Computed values

ZrO₂ (polar orthorhombic Pca2₁) doped with Ga on 6.25% of the cation sublattice and charge-balanced by vacancies on 1.56% of O sites, film orientation (111), +2% biaxial strain, single quasi-random Zr₃₀Ga₂O₆₃ supercell, lowest unconstrained path located for switching 32 formula units by HSE06 on r2SCAN+rVV10 geometries (remark: the saddle is unconfirmed) → calculated band gap Eg (at the transition state) 5.26 eV